Computed values

With ωB97X-D3(BJ), we obtain for gaseous TaCl2(NH2) (name: amidodichlorotantalum) (remark: a ground state's spin is unsure) a distance between the central Ta atom and a coordinating Cl atom of 2.281 Å, a R_Ta–N of 1.945 Å, a θ(Cl–Ta–Cl) of 128 degrees and an angle Cl-Ta-N of 116 degrees.
With ωB97X-D3(BJ), we obtain for gaseous TaCl3I (name: trichloroiodotantalum) a distance between the central Ta atom and a coordinating Cl atom of 2.272 Å, a R_Ta–I of 2.598 Å, a smallest Cl–Ta–Cl bond angle of 105 degrees, a ∠(Cl–Ta–Cl)_max of 122 degrees, a smallest Cl–Ta–I bond angle of 105 degrees and a widest Cl–Ta–I angle of 116 degrees.
Calculations on the exchange reaction TaCl5(g) + SiH(CH3)3(g) → TaHCl4(g) + SiCl(CH3)3(g) with ωB97X-D3(BJ) yield a length of the reacting Ta–Cl bond in the first reactant of 2.27 Å, a Ta-Cl Mayer BO (reacting bond, reactant 1) of 1.22, a first reactant's Hirshfeld charge on tantalum of 0.61 e, a Si–H bond length (reacting bond, second reactant) of 1.49 Å, a Mayer bond order (MBO) of the reactive Si–H bond in the second reactant of 0.94 and a q_Hirshfeld(Si) in reactant 2 of 0.36 e.
Calculations on gaseous TaCl2(NMe2)⁻ (doublet, anion of: dichloro(dimethylamido)tantalum) with ωB97X-D3(BJ) (remark: a ground state's spin is unsure) yield a distance between the central Ta atom and a coordinating Cl atom of 2.355 Å, a R_Ta–N of 1.989 Å, a θ(Cl–Ta–Cl) of 148 degrees and an angle Cl-Ta-N of 106 degrees.
Calculations on gaseous TaCl4⁻ (triplet, anion of: tantalum tetrachloride) with ωB97X-D3(BJ) (remark: a ground state's spin is unsure) yield a distance between the central Ta atom and a coordinating Cl atom of 2.376 Å, a smallest Cl–Ta–Cl bond angle of 109 degrees and a ∠(Cl–Ta–Cl)_max of 110 degrees.
With ωB97X-D3(BJ), we obtain for the gas-phase silylation TaCl5 + SiH4 → Ta(SiH3)Cl4 + HCl a length of the reacting Ta–Cl bond in the first reactant of 2.27 Å, a Ta-Cl Mayer BO (reacting bond, reactant 1) of 1.22, a first reactant's Hirshfeld charge on tantalum of 0.61 e, a H–Si bond length (reacting bond, second reactant) of 1.48 Å and a Mayer bond order (MBO) of the reactive H–Si bond in the second reactant of 0.96.
With ωB97X-D3(BJ), we obtain for TaCl5 + SiHCl3 → Ta(SiCl3)Cl4 + HCl (silylation, gas phase) a length of the reacting Ta–Cl bond in the first reactant of 2.27 Å, a Ta-Cl Mayer BO (reacting bond, reactant 1) of 1.22, a first reactant's Hirshfeld charge on tantalum of 0.61 e, a H–Si bond length (reacting bond, second reactant) of 1.47 Å and a Mayer bond order (MBO) of the reactive H–Si bond in the second reactant of 0.94.
With ωB97X-D3(BJ), we obtain for gaseous TaCl2Br2⁻ (triplet, anion of: dibromodichlorotantalum) a distance between the central Ta atom and a coordinating Cl atom of 2.365 Å, a distance between the central Ta atom and a coordinating Br atom of 2.515 Å, a θ(Br–Ta–Br) of 108 degrees, a smallest Br–Ta–Cl bond angle of 109 degrees, a widest Br–Ta–Cl angle of 110 degrees and a θ(Cl–Ta–Cl) of 111 degrees.